Simulation summary

crystal & system & method & remark & ⁷¹Ga NMR quadrupolar coupling parameter C_Q [MHz] \\
\hline
amorphous InGaZnO4 & Ga atom (bonded to 5 O; 3.94 Å from the defect) at an O vacancy holding one H (charge +1; as H on metal; the missing O was bonded to 1 Ga and 2 Zn; nearest metals Ga at 1.7 Å, Zn at 2.2 Å, Zn at 2.3 Å, Ga at 3.2 Å and Ga at 3.4 Å) & LAK on r2SCAN geometries & such values missed their lab check; a learned potential made the glass & 25.9 \\